Simulation summary

r2SCAN predicts that a neutral In-on-P antisite in InAl2As2P in P3m1 (54-atom cell) has an average outward relaxation of the first-neighbor shell around the defect of 0.185 Å and a greatest distance moved by any host atom of 0.355 Å. PBEsol gives a neutral Co-on-Ti antisite in TiCoSi in P31m, No. 157 (27-atom supercell) an average outward relaxation of the first-neighbor shell around the defect of -0.036 Å and a greatest distance moved by any host atom of 0.134 Å. LDA predicts that a neutral Ge monovacancy in A15 V3Ge (32-atom supercell) has an average outward relaxation of the first-neighbor shell around the defect of -0.006 Å and a greatest distance moved by any host atom of 0.026 Å. PBE gives a neutral Se-on-S antisite in PbCdSSe in R3m, No. 160 (28-atom supercell) an average outward relaxation of the first-neighbor shell around the defect of 0.059 Å and a greatest distance moved by any host atom of 0.076 Å. PBEsol predicts that a neutral Sn monovacancy in Ta6SnPb in Pm-3, No. 200 (32-atom supercell) has an average outward relaxation of the first-neighbor shell around the defect of -0.083 Å and a greatest distance moved by any host atom of 0.092 Å. PBE predicts that a neutral Si vacancy (next to 3 Ge and 1 Si) in GeSi3 in R3m (28-atom cell) has an average outward relaxation of the first-neighbor shell around the defect of -0.244 Å and a greatest distance moved by any host atom of 0.320 Å. PBEsol predicts that a neutral O vacancy (next to 1 Hf and 2 Ti) in HfTiO4 in P21212 (24-atom cell) has an average outward relaxation of the first-neighbor shell around the defect of 0.075 Å and a greatest distance moved by any host atom of 0.139 Å. r2SCAN predicts that a neutral Ta monovacancy (site 1 of 3) in ordered Ta0.5Nb0.5P in Cm, No. 8 (36-atom supercell) has an average outward relaxation of the first-neighbor shell around the defect of -0.015 Å and a greatest distance moved by any host atom of 0.073 Å. PBEsol gives a neutral Ta vacancy in TiTaAlC in P-3m1 (32-atom cell) an average outward relaxation of the first-neighbor shell around the defect of -0.006 Å and a greatest distance moved by any host atom of 0.061 Å. LDA gives a neutral Al vacancy in InGa2AlO6 in R3 (40-atom cell) an average outward relaxation of the first-neighbor shell around the defect of 0.204 Å and a greatest distance moved by any host atom of 0.330 Å. PBEsol gives a neutral Al-on-Li antisite (5-fold site) in Li4AlTaO6 in Amm2 (36-atom cell) an average outward relaxation of the first-neighbor shell around the defect of -0.188 Å and a greatest distance moved by any host atom of 0.331 Å. PBEsol gives a neutral Cu monovacancy in cuprite Cu2O (24-atom supercell) an average outward relaxation of the first-neighbor shell around the defect of -0.157 Å and a greatest distance moved by any host atom of 0.157 Å. r2SCAN predicts that a neutral Sc-on-Al antisite in ScAl2N3 in Immm, No. 71 (30-atom supercell) has an average outward relaxation of the first-neighbor shell around the defect of 0.082 Å and a greatest distance moved by any host atom of 0.098 Å. r2SCAN predicts that a neutral In vacancy in YSc2InN4 in R-3m (32-atom cell) has an average outward relaxation of the first-neighbor shell around the defect of 0.113 Å and a greatest distance moved by any host atom of 0.116 Å. r2SCAN+D3(BJ) gives a neutral Sn monovacancy in HfZrSnSe6 in P3m1, No. 156 (36-atom supercell) an average outward relaxation of the first-neighbor shell around the defect of -0.081 Å and a greatest distance moved by any host atom of 0.087 Å. PBE+D3(BJ) gives a neutral In-on-Se antisite (site 1 of 2) in epsilon-InSe (biaxial ε∥ = -2% on (0001), 32 atoms/cell) an average outward relaxation of the first-neighbor shell around the defect of -0.122 Å and a greatest distance moved by any host atom of 0.127 Å.